{"compound": "monoclinic hafnium(IV) oxide", "system": "oxygen-site sulfur (SO), O sublattice position coordinated by 3 Hf atoms, mean separation 2.08 Å, total spin magnetization 0 μB (charge state +6), 1 μB (charge state +5), metastable state of the +5 defect", "method": "r2SCAN", "remark": "it has rearranged away from the named sites; the same atoms are lower as another defect; one charge is never the lowest (negative U); an unsure charge correction; the host also self-traps holes; such energies were too low in their lab check", "vertical photoionization energy (hole release from charge +6) [eV]": 3.50}